First-principles data

crystal; case; method; remark; result
amorphous Ga-Zn oxide (Ga:Zn = 1:2); "Zn atom (bonded to 4 O; 3.96 Å from the defect) at an O vacancy (charge +2; the missing O was bonded to 1 Ga and 3 Zn; nearest metals Zn at 2.5 Å, Zn at 2.7 Å, Zn at 2.8 Å, Zn at 2.9 Å and Ga at 3.0 Å)"; LAK on r2SCAN geometries; "such values missed their lab check; a learned potential made the glass; includes a lasting rearrangement of the glass"; quadrupole coupling C_Q of ⁶⁷Zn -18.5 MHz
amorphous In-Ga-Zn-O (In:Ga:Zn = 1:3:2); "Zn atom (bonded to 4 O; 3.56 Å from the defect) at an O vacancy (charge +2; the missing O was bonded to 2 In and 1 Ga; nearest metals In at 2.2 Å, Ga at 2.8 Å, In at 3.0 Å, Zn at 3.2 Å and Ga at 3.3 Å)"; HSE06 on r2SCAN geometries; "such values missed their lab check; a learned potential made the glass"; quadrupole coupling C_Q of ⁶⁷Zn 22.7 MHz
amorphous In-Ga-Zn oxide (In:Ga:Zn = 1:1:4); Zn atom (bonded to 4 O at 1.95 to 1.99 Å), defect-free, quenched sample 6; LAK on r2SCAN geometries; "such values missed their lab check; a learned potential made the glass"; quadrupole coupling C_Q of ⁶⁷Zn 13.9 MHz
a-InZnO (In:Zn = 1:2); "Zn atom (bonded to 5 O; 3.28 Å from the defect) at an O vacancy holding one H (charge +1; as H on metal; the missing O was bonded to 4 Zn; nearest metals Zn at 1.9 Å, Zn at 1.9 Å, Zn at 2.4 Å, Zn at 3.1 Å and Zn at 3.2 Å)"; r2SCAN meta-GGA; "such values missed their lab check; a learned potential made the glass"; "quadrupole coupling C_Q of ⁶⁷Zn 13.7 MHz; field-gradient asymmetry η 0.83"
amorphous In-Zn oxide (In:Zn = 1:3); "Zn atom (bonded to 4 O; 3.77 Å from the defect) at interstitial H (charge -1; as a hydroxyl; nearest metals Zn at 2.3 Å, Zn at 2.5 Å, Zn at 2.7 Å, In at 2.7 Å and In at 2.7 Å)"; r2SCAN meta-GGA; "such values missed their lab check; a learned potential made the glass; it may ionize in a larger cell; metals trap two of the electrons, and in HSE06 such forms are almost never as stable as charge +1"; "quadrupole coupling C_Q of ⁶⁷Zn 15.6 MHz; field-gradient asymmetry η 0.21"
amorphous In-Ga-Zn oxide (In:Ga:Zn = 1:3:6); "Zn atom (bonded to 4 O; 3.56 Å from the defect) at an O vacancy holding two H (charge +2; as one H on metal and a hydroxyl; the missing O was bonded to 4 Zn; nearest metals Zn at 1.8 Å, Zn at 2.1 Å, Zn at 2.7 Å, Zn at 2.9 Å and Ga at 3.5 Å)"; HSE06 on r2SCAN geometries; "such values missed their lab check; a learned potential made the glass"; quadrupole coupling C_Q of ⁶⁷Zn 17.4 MHz
a-InZnO (In:Zn = 1:5); "Zn atom (bonded to 4 O; 3.71 Å from the defect) at an O vacancy with one H 2.3 Å away (charge -1; as H on metal; the missing O was bonded to 1 In and 4 Zn; the metals nearest to the vacant site are Zn at 1.5 Å, Zn at 1.7 Å, Zn at 2.0 Å, Zn at 2.4 Å and In at 2.4 Å)"; LAK on r2SCAN geometries; "such values missed their lab check; a learned potential made the glass; it may ionize in a larger cell; metals trap two of the electrons, and in HSE06 such forms are almost never as stable as charge +1"; quadrupole coupling C_Q of ⁶⁷Zn -27.5 MHz
amorphous Ga-Zn oxide (Ga:Zn = 1:5); "Zn atom (bonded to 3 O and 1 H; to 4 O without the defect; 1.79 Å from the defect) at an O vacancy holding one H (charge +1; as H on metal; the missing O was bonded to 5 Zn; nearest metals Zn at 1.9 Å, Zn at 2.3 Å, Zn at 2.3 Å, Zn at 2.4 Å and Zn at 2.7 Å)"; HSE06 on r2SCAN geometries; "such values missed their lab check; a learned potential made the glass"; quadrupole coupling C_Q of ⁶⁷Zn 26.2 MHz